self-consistent HSE06 on r2SCAN+rVV10 geometries predicts that a shorted AlN thin-film capacitor (wurtzite structure, (0001) orientation) with TiB2(0001) electrodes terminated by titanium (8 cation planes thick, AlB2-type TiB2 strained to fit the film, abrupt single-domain model) (remark: not checked against measurements; a hybrid is unreliable in the metal) has an out-of-plane electric field in the film (negative if it opposes the polarization) of 11.3 MV/cm.

r2SCAN+rVV10 gives tetragonal (P4mm) BaTiO3(001) sandwiched between RuO2-terminated SrRuO3(001) electrodes under short-circuit conditions (25 cation planes thick, ending in BaO, cubic perovskite SrRuO3 strained to fit the film, abrupt single-domain model) (remark: not checked against measurements; sensitive to spin; a band edge is near the Fermi level in r2SCAN+rVV10, so carriers may spill into the film) an out-of-plane electric field in the film (negative if it opposes the polarization) of -1.9 MV/cm.

LDA on r2SCAN+rVV10 geometries predicts that a zero-bias junction of w-Al0.67Sc0.33N(0001) with Ti-terminated TiN(111) on both sides (8 cation planes thick, ordered alloy with zigzag chains of the rarer cation, rock-salt TiN strained to fit the film, abrupt single-domain model) (remark: not checked against measurements; the electrode is strained by up to 5.6%) has an out-of-plane electric field in the film (negative if it opposes the polarization) of 5.2 MV/cm.

r2SCAN+rVV10 predicts that a w-AlN(0001) capacitor with MoO2-terminated SrMoO3(001) electrodes under short-circuit boundary conditions (8 cation planes thick, cubic perovskite SrMoO3 strained to fit the film, single domain) (remark: not checked against measurements; an electrode reconstructed; an interface reacted; sensitive to spin) has an out-of-plane electric field in the film (negative if it opposes the polarization) of -7.7 MV/cm.